Calculated properties

Sr3Bi2S4Te2 (R-3m) by SevenNet-l3i5+D3(BJ) (machine-learned potential) → bulk modulus 43 GPa
LiCuSe (P6$_{3}$/mmc) by vdW-DF3-opt2 → bulk modulus 51 GPa
MgYRh2Ge2 (P-3m1) by GGA-PBEsol → bulk modulus 117 GPa
RbNaPb2Bi2 (P3m1) by GGA-PBEsol → bulk modulus 20 GPa
CrW$_{2}$CN$_{2}$ (I4/mmm) by PET-OMat-S (machine-learned potential) → bulk modulus 321 GPa
Zr2IrPd3Si4 (P-4m2) by PET-OMat-S (machine-learned potential) → bulk modulus 167 GPa
LiLa$_{2}$AuO$_{2}$Se$_{2}$ (P$\bar{4}$m2) by PBEsol+D3 → bulk modulus 84 GPa
Li$_{2}$BaSiO$_{4}$ (I$\bar{4}$2m) by GGA-PBEsol → bulk modulus 92 GPa
Cu$_{7}$Pb (Fm$\bar{3}$m) by GFN1-xTB (tight binding) → bulk modulus 73 GPa
CsRbHg$_{4}$As$_{2}$ (Pmm2) by GGA-PBEsol → bulk modulus 20 GPa
Ba$_{2}$GaO$_{4}$ (I4/mmm) by SevenNet-l3i5 (machine-learned potential) → bulk modulus 77 GPa
LaCuAuGa2 (I-4m2) by PET-OMAD-S (machine-learned potential) → bulk modulus 88 GPa
Ir$_{2}$CoAl$_{4}$ (P4/mmm), on the lattice of Cu2CoAl4 by r²SCAN → bulk modulus 222 GPa
NiAg8 (I4/mmm) by MACE-MPA-0 (machine-learned potential) → bulk modulus 88 GPa
ScMnGa (P4/nmm) by GGA-PBEsol → bulk modulus 95 GPa
Nb$_{4}$V$_{2}$Mo$_{3}$ (P$\bar{3}$m1) by PET-OMat-S (machine-learned potential) → bulk modulus 193 GPa